Computed values

| compound | system | functional | remark | result |
|---|---|---|---|---|
| surface reaction SiF₂_ads → SiF_ads + F_ads on single-crystal W(110) | - | rev-vdW-DF2 | - | Si-F distance in the transition state (breaking bond) 2.18 Å; magnitude of the transition state's imaginary frequency (rigid slab) 196 cm-1; net Bader charge on the adsorbate in the transition state -0.69 e; zero-point correction to the forward barrier -0.02 eV |
| amorphous multicomponent oxide with In, Ga and Zn cations in a mole ratio of 3:2:1 | O atom (bonded to 2 In and 1 Ga at 1.83 to 2.31 Å), non-defective cell, melt-quench realization 2 | r2SCAN | such values missed their lab check; a learned potential made the glass | quadrupole coupling C_Q of ¹⁷O 4.46 MHz; field-gradient asymmetry η 0.75 |
| gas-phase reaction Al(CH3)Cl2 → AlCl + CH3Cl | - | r²SCAN+rVV10//PBE0-D3(BJ) | not checked against measurements | reaction enthalpy at 298 K 315.2 kJ/mol |
| amorphous multicomponent oxide with In, Ga and Zn cations in a mole ratio of 1:3:6 | Zn atom (bonded to 5 O; to 4 O without the defect; 2.60 Å from the defect) at interstitial H (charge -1; as a hydroxyl; nearest metals Zn at 2.4 Å, Zn at 2.4 Å, Zn at 2.6 Å, Ga at 2.7 Å and Ga at 2.8 Å) | LAK on r²SCAN geometries | such values missed their lab check; a learned potential made the glass; metals trap two of the electrons, and in HSE06 such forms are almost never as stable as charge +1; includes a lasting rearrangement of the glass | quadrupole coupling C_Q of ⁶⁷Zn -12.0 MHz |
| NH₂/NH-terminated β-Si₃N₄(0001) with 6.0 NH₂ nm⁻² and 6.0 NH nm⁻² | C atom (in C4H10Al; bonded to 2 H, C and Al; one of 2 alike) of the adsorbed product of the step N-H* + AlEt3 → N-AlEt2* + C2H6, surface coverage 0.67 nm⁻² | r²SCAN ΔSCF on r²SCAN+rVV10 geometries | its lab check passed, but had no case like this; the product may have lower forms | core-level C 1s binding energy (from the vacuum level of the adsorbate-free surface, calibrated to one measured line) 286.82 eV |
| the gas-phase dissociative ionization e⁻ + SiH2(OSiMe3) → SiH(OSiMe3)⁺ + H + 2 e⁻ | - | ωB97M-V//ωB97X-D3(BJ) | not checked against measurements | thermochemical threshold energy at 0 K 10.25 eV |
| amorphous Si₂N₂O terminated with 1.7 NH₂, 3.4 OH and 3.4 NH groups per nm² | etch step (*NH)2(*O)Si(OH) + HF(g) → (*NH)(*O)SiF(OH) + *NH2 (HF breaking the Si-N back bond, with a neighbouring group of the surface as the proton's relay), at the Si atom initially bonded to two O (1.62, 1.66 Å) and two N (1.70, 1.73 Å), 1.70 Å bond cleaved, 1.18 nm² surface cell | r²SCAN+rVV10 | its edge-sharing tetrahedra may be unusually reactive; one patch of a glass that a learned potential made; one site of one small amorphous model; the surface is metastable, as it has a lower form | zero-point correction to the reaction energy (from the separated reactants to the product) 0.14 eV |
| gas-phase dissociation Sn(NMe2)4⁻ → Sn(NMe2)3⁻ + NMe2 | - | ωB97M-V//ωB97X-D3(BJ) | not checked against measurements | dissociation energy at 0 K 0.38 eV |